formula, space group, case, method, remark, result
monoclinic TiSnS₃Se, "Pm, #6", "2D form, 1 layer", r2SCAN+D3(BJ), doubtful, ionization energy 6.29 eV
(100) monoclinic Zr₄PtZn surface, "C2/m, #12", 10.9 Å film, PBEsol, -, calculated band gap 0.00 eV
(100) tetragonal LaPdMnGe₂ surface, "I4̄m2, #119", 8.5 Å film, HISS, -, calculated band gap 0.00 eV
trigonal RuNiCu, "P3m1, #156", "neutral Ni-on-Cu antisite (NiCu), 27-atom cell, from the pure elements", PBEsol, -, formation energy -0.05 eV
tetragonal Ca₃LaSn₁₂, "P4/mmm, #123", "neutral Sn-on-Ca antisite (SnCa) (site 2 of 2), 32-atom cell, from the pure elements", PBEsol, doubtful, formation energy 2.14 eV
hexagonal magnesium cyanamide, "P6₃/mmc, #194", -, r2SCAN, -, lattice constant a 3.262 Å; lattice constant c 9.422 Å
trigonal LiSrCrF₆, "P312, #149", "neutral H interstitial defect (Hᵢ), 27-atom cell", PBEsol, doubtful: two programs disagree under PBEsol, largest spin moment on one atom 3.586 μB
Ca4HfNb3N8, R-3m, "neutral N vacancy (next to 3 Ca and 3 Nb), 32-atom cell, from the pure elements", HSE06, doubtful: it includes the strain energy of another functional's geometry, formation energy 3.02 eV
tetragonal La₅In₃, "I4/mcm, #140", -, r2SCAN, -, formation energy -0.55 eV per atom
orthorhombic ScTi₂NbC₄, "Imma, #74", -, r2SCAN, -, volume 10.9 Å³ per atom
Zr2PdNiCu2Ga2, P-4m2, "neutral Zr vacancy, 32-atom cell, from the pure elements", HSE06, doubtful: it includes the strain energy of another functional's geometry, formation energy 0.98 eV
AuBi, -, "film, in (110) orientation,, about 10 Å thick, with Ag for the outermost Au", HSE06, -, work function 4.27 eV
monoclinic Ti₂Se₃, "P2₁/m, #11", "neutral Ti vacancy (VTi) (site 2 of 2), 30-atom cell", GFN1-xTB (tight binding), doubtful: it relaxed to a cell whose proportions differ from the given one's by over 8%, density of states within about 0.4 eV of the Fermi level 2.438 states/eV per atom
rhombohedral Pt₃Ag, "R3̄m, #166", -, HISS, -, calculated band gap 0.00 eV
monoclinic W₅MoIr₅Cu, "Pm, #6", "neutral Ir-on-W antisite (IrW) (site 3 of 5), 24-atom cell", r2SCAN, -, mean outward shift of the defect site's first shell of neighbours -0.006 Å; largest shift of a host atom 0.043 Å
trigonal Ag₃CuAl₂, "P3m1, #156", "Si atom occupying an Al lattice site (SiAl) (site 2 of 2), 1 in 8", r2SCAN+SOC, -, density of states within about 0.4 eV of the Fermi level 0.303 states/eV per atom